Simulation summary

Task: estimate the r2SCAN+U+rVV10 result for F2V in No. 164 (temperature: 300) (remark: without scattering by spins).
Answer: highest directional κ_L at room temperature (vdW-corrected r²SCAN+U) 33.0 W/m·K, κ_l,avg (300 K, isotopically pure, BTE, r²SCAN+U) 23.30 W/m·K, a-axis lattice thermal conductivity κ_lat at room temperature (r2SCAN+U, phonon BTE) 33.03 W/m·K, b-axis κ_L at room temperature from the phonon BTE with r2SCAN+U 33.03 W/m·K and phonon thermal conductivity in the c direction at room temperature from the BTE with r2SCAN+U force constants 3.84 W/m·K